formula & symmetry & case & method & remark & result \\
\hline
4H-silicon carbide & - & pair made of a silicon-on-carbon antisite and vanadium at the silicon position, 4H polytype, charge +2, spin 1/2, on the hexagonal site of C and the hexagonal site of Si, about Cs symmetry, nucleus: Si with 4 C at 1.86 to 1.93 Å and 1 V at 2.64 Å, 2.64 Å from the atom with the most spin & PBEsol on HSE06 geometries & - & net spin on the atom (in its Voronoi cell) 0.020 electrons \\
alpha-quartz silica & - & pair made of hafnium at the silicon position and zirconium at the silicon position, charge +1, spin 1/2, about C1 symmetry, nucleus: Si with 4 O at 1.61 Å, 4.21 Å from the atom with the most spin & r2SCAN on HSE06 geometries & - & net spin on the atom (in its Voronoi cell) 0.000 electrons \\
ZB gallium arsenide & - & pair made of an arsenic-on-gallium antisite and a gallium-on-arsenic antisite, charge +1, spin 1/2, about Cs symmetry, nucleus: Ga with 3 Ga at 2.39 to 2.49 Å and 1 As at 2.52 Å, part of the defect and with the most spin & HSE06 & probably depends on the cell's size; sensitive to the k-mesh & net spin on the atom (in its Voronoi cell) 0.232 electrons; net s spin on the atom (in its PAW sphere) -0.002 electrons; net p spin on the atom (in its PAW sphere) 0.200 electrons; net d spin on the atom (in its PAW sphere) 0.010 electrons \\
rock-salt magnesium oxide & - & pair made of fluorine at the oxygen position and nitrogen at the oxygen position, charge +1, spin 1/2, about C2 symmetry, nucleus: Mg with 4 O at 2.02 to 2.10 Å, 1 N at 2.10 Å and 1 F at 2.25 Å, 2.1 Å from the atom with the most spin, mean of 2 alike & PBEsol on HSE06 geometries & - & net spin on the atom (in its Voronoi cell) -0.001 electrons \\
hexagonal gallium nitride & - & pair made of iron at the gallium position and germanium at the gallium position, charge +1, spin 5/2, about Cs symmetry, nucleus: Fe with 4 N at 1.95 to 2.01 Å, part of the defect and with the most spin & DD-PBE0 on HSE06 geometries & - & net spin on the atom (in its Voronoi cell) 4.071 electrons \\
HfZrO4 & Pc & Al on Zr's site next to Al on Zr's site, polar orthorhombic phase, Hf and Zr in alternate (001) planes, charge -1, spin 1/2, about C1 symmetry, nucleus: Hf with 7 O at 2.06 to 2.33 Å, 3.48 Å from the atom with the most spin & DD-PBE0 on HSE06 geometries & this charge is never the stable one & net spin on the atom (in its Voronoi cell) 0.000 electrons \\
rutile tin dioxide & - & tungsten at the tin position, charge +1, spin 1/2, about D2h symmetry, nucleus: Sn with 6 O at 2.05 to 2.10 Å, 3.22 Å from the atom with the most spin, mean of 2 alike & DD-PBE0 on HSE06 geometries & sensitive to the k-mesh & net spin on the atom (in its Voronoi cell) 0.023 electrons \\
silicon-I & - & pair made of substitutional indium and substitutional sulfur, charge 0, spin 1/2, about C3v symmetry, nucleus: Si with 4 Si at 2.35 to 2.36 Å, 3.86 Å from the atom with the most spin, mean of 3 alike & DD-PBE0 on HSE06 geometries & probably depends on the cell's size & net spin on the atom (in its Voronoi cell) 0.008 electrons \\
InGaZnO4 (IGZO) & P2/m & pair made of nitrogen at the oxygen position and tungsten at the indium position, Ga and Zn ordered in rows, charge +1, spin 1/2, on the In site with 6 O at a mean 2.19 Å and the O site with 1 Ga and 3 In at a mean 2.15 Å, about Cs symmetry, nucleus: W with 1 N at 1.80 Å and 5 O at 2.02 to 2.33 Å, part of the defect and with the most spin & HSE06 & sensitive to the k-mesh & net spin on the atom (in its Voronoi cell) 0.789 electrons; net s spin on the atom (in its PAW sphere) 0.069 electrons; net p spin on the atom (in its PAW sphere) 0.002 electrons; net d spin on the atom (in its PAW sphere) 0.755 electrons \\
zinc-blende SiGe & F-43m & pair made of gallium at the silicon position and gallium at the silicon position, an ordered alloy, charge -1, spin 1/2, about C2v symmetry, nucleus: Ge with 2 Si at 2.37 Å and 2 Ga at 2.44 Å, with the most spin & HSE06 & the cell is far too small for this state & net spin on the atom (in its Voronoi cell) 0.112 electrons; net s spin on the atom (in its PAW sphere) 0.001 electrons; net p spin on the atom (in its PAW sphere) 0.070 electrons; net d spin on the atom (in its PAW sphere) 0.002 electrons \\
m-zirconia & - & pair made of silicon at the zirconium position and an oxygen-site vacancy, charge +1, spin 1/2, on the O site with 3 Zr at a mean 2.09 Å, about C1 symmetry, nucleus: Zr with 6 O at 2.03 to 2.29 Å, with the most spin & DD-PBE0 on HSE06 geometries & this charge is never the stable one & net spin on the atom (in its Voronoi cell) 0.326 electrons \\
HfSiO4 (hafnium silicate) & I41/amd & pair made of aluminum at the silicon position and nitrogen at the oxygen position, charge +1, spin 1/2, about C1 symmetry, nucleus: Hf with 8 O at 2.04 to 2.42 Å, 3.32 Å from the atom with the most spin & DD-PBE0 on HSE06 geometries & this charge is never the stable one & net spin on the atom (in its Voronoi cell) 0.005 electrons \\
hexagonal lanthanum oxide & P-3m1 & silicon at the lanthanum position, charge 0, spin 1/2, about Cs symmetry, nucleus: La with 7 O at 2.33 to 2.76 Å, 3.86 Å from the atom with the most spin, mean of 2 alike & PBEsol on HSE06 geometries & this charge is never the stable one; probably depends on the cell's size & net spin on the atom (in its Voronoi cell) 0.008 electrons \\
zinc-blende gallium phosphide & - & silicon at the phosphorus position, charge 0, spin 1/2, about Cs symmetry, nucleus: Ga with 1 Si at 2.36 Å and 3 P at 2.36 to 2.38 Å, 2.36 Å from the atom with the most spin & HSE06 & probably depends on the cell's size; sensitive to the k-mesh & net spin on the atom (in its Voronoi cell) 0.000 electrons; net s spin on the atom (in its PAW sphere) -0.003 electrons; net p spin on the atom (in its PAW sphere) -0.004 electrons; net d spin on the atom (in its PAW sphere) 0.006 electrons \\
cubic Y2O3 & Ia-3 & Hf on Y's site next to Hf on Y's site, charge -1, spin 1/2, on the Y site with 6 O at a mean 2.28 Å and the Y site with 6 O at a mean 2.28 Å, about C1 symmetry, nucleus: Y with 6 O at 2.22 to 2.40 Å, 3.8 Å from the atom with the most spin & DD-PBE0 on HSE06 geometries & - & net spin on the atom (in its Voronoi cell) 0.146 electrons \\
beta-silicon nitride & P63/m & pair made of boron at the silicon position and titanium at the silicon position, charge 0, spin 1/2, about Cs symmetry, nucleus: Si with 4 N at 1.73 to 1.76 Å, 3.21 Å from the atom with the most spin, mean of 2 alike & r2SCAN on HSE06 geometries & - & net spin on the atom (in its Voronoi cell) 0.000 electrons \\
monoclinic hafnium oxide & P21/c & pair made of lanthanum at the hafnium position and tungsten at the hafnium position, charge +2, spin 1/2, about C1 symmetry, nucleus: Hf with 7 O at 2.01 to 2.24 Å, 2.22 Å from the atom with the most spin & r2SCAN on HSE06 geometries & - & net spin on the atom (in its Voronoi cell) -0.005 electrons \\
c-boron nitride & - & pair made of carbon at the boron position and silicon at the boron position, charge +1, spin 1/2, about Cs symmetry, nucleus: Si with 4 N at 1.63 to 1.69 Å, part of the defect, 2.84 Å from the atom with the most spin & DD-PBE0 on HSE06 geometries & this charge is never the stable one & net spin on the atom (in its Voronoi cell) 0.005 electrons \\
α-alumina & - & pair made of yttrium at the aluminum position and hydrogen at an interstitial site, charge 0, spin 1/2, about C1 symmetry, nucleus: Al with 6 O at 1.87 to 1.97 Å and 1 H at 1.91 Å, 1.91 Å from the atom with the most spin & HSE06 & this charge is never the stable one & net spin on the atom (in its Voronoi cell) 0.004 electrons; net s spin on the atom (in its PAW sphere) -0.003 electrons; net d spin on the atom (in its PAW sphere) 0.006 electrons \\
Si2N2O (disilicon dinitride oxide) & Cmc21 & nickel at the silicon position, charge +1, spin 5/2, about C1 symmetry, nucleus: Si with 1 O at 1.61 Å and 3 N at 1.70 to 1.75 Å, 3.06 Å from the atom with the most spin & r2SCAN on HSE06 geometries & - & net spin on the atom (in its Voronoi cell) 0.005 electrons \\
ZrSiO4 (zirconium silicate) & I41/amd & pair made of lanthanum at the zirconium position and yttrium at the zirconium position, charge 0, spin 1, about C1 symmetry, nucleus: Si with 4 O at 1.60 to 1.62 Å, 6.5 Å from the atom with the most spin & PBEsol on HSE06 geometries & the defect's images may have set the spin's place & net spin on the atom (in its Voronoi cell) -0.009 electrons \\
w-aluminum nitride & - & tungsten at the aluminum position, charge -1, spin 2, about Cs symmetry, nucleus: W with 4 N at 2.03 to 2.17 Å, part of the defect and with the most spin & DD-PBE0 on HSE06 geometries & sensitive to the k-mesh & net spin on the atom (in its Voronoi cell) 2.484 electrons \\
zinc-blende InP & F-43m & Si on In's site next to interstitial H, charge +1, spin 1/2, about C3v symmetry, nucleus: In with 4 P at 2.54 to 2.59 Å, 6.86 Å from the atom with the most spin, mean of 3 alike & PBEsol on HSE06 geometries & this charge is never the stable one & net spin on the atom (in its Voronoi cell) 0.019 electrons \\
diamond-cubic germanium & - & gallium-vacancy complex, at the measured lattice, charge -2, spin 1/2, about Cs symmetry, nucleus: Ge with 4 Ge at 2.45 Å, 4.29 Å from the atom with the most spin, mean of 2 alike & r2SCAN on HSE06 geometries & probably depends on the cell's size; sensitive to the k-mesh & net spin on the atom (in its Voronoi cell) 0.018 electrons \\
monoclinic gallium oxide & - & strontium at the gallium position, charge +2, spin 3/2, on the Ga site with 6 O at a mean 2.00 Å, about Cs symmetry, nucleus: Ga with 4 O at 1.83 to 1.92 Å, 4.67 Å from the atom with the most spin, mean of 2 alike & r2SCAN on HSE06 geometries & a lower, rearranged state exists; a state with opposed spins is lower; the ground state is unsure & net spin on the atom (in its Voronoi cell) -0.004 electrons \\
anatase titanium dioxide & I41/amd & cobalt at the titanium position, charge -2, spin 3/2, about C2 symmetry, nucleus: Ti with 6 O at 1.83 to 2.00 Å, 3.76 Å from the atom with the most spin, mean of 2 alike & PBEsol on HSE06 geometries & another electronic state than HSE06's & net spin on the atom (in its Voronoi cell) 0.017 electrons \\
diamond (carbon) & - & substitutional zinc, charge +1, spin 3/2, about Td symmetry, nucleus: C with 4 C at 1.53 to 1.54 Å, 2.33 Å from the atom with the most spin, mean of 12 alike & r2SCAN on HSE06 geometries & - & net spin on the atom (in its Voronoi cell) 0.041 electrons \\
bixbyite indium oxide & - & pair made of molybdenum at the indium position and an oxygen self-interstitial, charge 0, spin 1/2, on the In site with 6 O at a mean 2.19 Å, about C1 symmetry, nucleus: In with 6 O at 2.12 to 2.22 Å, 3.32 Å from the atom with the most spin & HSE06 & - & net spin on the atom (in its Voronoi cell) 0.004 electrons; net s spin on the atom (in its PAW sphere) 0.004 electrons; net p spin on the atom (in its PAW sphere) 0.001 electrons \\